1. bromine-modified germanium (100) (starting surface: clean, p(2×2) asymmetric dimers, amount added: 3.1 atoms/nm²), recoil ejection of Br from the surface, T = 0 K, cell area A = 1.28 nm², E_recoil = 3.893 eV, outward and ⊥ surface, outermost Br bound to 1 surface Ge, single trajectory: r²SCAN molecular dynamics force pulling the Br back (at 17.31 fs) 2.00 eV/Å, force pulling the Br back (at 38.36 fs) 1.82 eV/Å, force pulling the Br back (at 64.44 fs) 1.40 eV/Å, force pulling the Br back (at 97.89 fs) 0.72 eV/Å, force pulling the Br back (at 133.89 fs) 0.37 eV/Å